In2GaAs3 [P3m1, trigonal]; r²SCAN (remark: doubtful: it includes the strain energy of another functional's geometry); ΔH_f: -0.4 eV/atom
HfZr2N3 [I4/mmm]; PET-MAD-S 1.6 (machine-learned potential); ΔH_f: -2.0 eV/atom
Ti2Pt3SSe9 [P3m1, trigonal]; rVV10 (remark: doubtful: it includes the strain energy of another functional's geometry); ΔH_f: -0.6 eV/atom
CaB2SnO6 [R-3, rhombohedral]; r²SCAN; ΔH_f: -2.7 eV/atom
Ba2PbSnH8 [P4mm, tetragonal]; PBE+D3(BJ); ΔH_f: -0.2 eV/atom
Hf3TiO8 [P-4m2, tetragonal]; r²SCAN (remark: doubtful: it includes the strain energy of another functional's geometry); ΔH_f: -3.7 eV/atom
MnFe2 [P-3m1, trigonal]; MACE-MPA-0 (machine-learned potential); ΔH_f: 0.1 eV/atom
PtCu [P-6m2, hexagonal]; PBE; ΔH_f: -0.1 eV/atom
B2NP [R3m, rhombohedral]; PBEsol (remark: doubtful: it includes the strain energy of another functional's geometry); ΔH_f: -0.5 eV/atom
CaLa2Cu2O6 [I4/mmm, tetragonal]; PBE; ΔH_f: -2.4 eV/atom
LaAl6 [Pm-3m]; WC; ΔH_f: 0.6 eV/atom
Ag4Cu3In3 [Amm2, orthorhombic]; PBEsol; ΔH_f: 0.1 eV/atom